DFT results

Mg$_{5}$Pd (No. 123), neutral Pd vacancy, 24-atom supercell, Pd-rich conditions by r2SCAN+SOC (remark: doubtful: it includes the strain energy of another functional's geometry) → defect formation energy 1.76 eV